{"compound": "intermetallic Sc₃In₅", "space_group": "Cmmm", "system": "neutral missing In atom (site 3 of 3), calculated in a cell of 32 atoms", "method": "DFT-HSE06", "density of electronic states g(E) within roughly 0.4 eV on either side of the Fermi level [states/eV per atom]": 0.495}
{"compound": "Ti₂InN MAX phase", "system": "In-site Ga, 1 of 8 replaced", "method": "r²SCAN+SOC", "density of electronic states g(E) within roughly 0.4 eV on either side of the Fermi level [states/eV per atom]": 0.493}
{"compound": "intermetallic Sc₂HfIr₂(11-20)", "space_group": "P-3m1", "system": "6.7 Å thick film", "method": "DFT-r2SCAN", "density of electronic states g(E) within roughly 0.2 eV on either side of the Fermi level [states/eV per atom]": 0.857}
{"compound": "Be1 Ge1 Na2 Se4", "space_group": "I-4", "method": "DFT-PBEsol", "V/N [Å³ per atom]": 23.7}